First-principles data

NiCuHf2 (Amm2) by DFT (LDA) => formation energy -0.3 eV per atom
NiLa2O2 (I4/mmm) by DFT-PBEsol (remark: doubtful: the cell's symmetry or starting geometry may have kept it from a lower structure) => formation energy -2.1 eV per atom